Simulation summary

Ag2MoTe4 (I-42m)
functional: evGW0@r²SCAN
calculated band gap: 0.89 eV

C4H8N2S3 (P2_1), at p = 3 GPa
functional: DD-r²SCANH
calculated band gap: 3.05 eV

Hf2GeAs3 (P-4m2)
functional: WC
calculated band gap: 0.00 eV

ZnInGeAs3 (Cm), under biaxial strain of -1.5% in the (001) plane
functional: hybrid DFT (HSE06)
remark: doubtful
calculated band gap: 0.36 eV